Simulation summary

Crystal	Theory	Remark	Length of the breaking Hf-Cl bond in the transition state [Å]	dTS(Cl-H), forming bond [Å]	ν‡ (magnitude of the imaginary frequency, fixed slab) [1/cm]	Q_ads^TS (Bader, net) [e]	ZPE difference between transition state and initial state [eV]
HfCl₄* + H* → HfCl₃* + HCl* on the Si-terminated HfSi(210) surface (b < c < a)	rev-vdW-DF2	a reactant or product has no intact minimum	4.29	1.40	130	-0.23	-0.05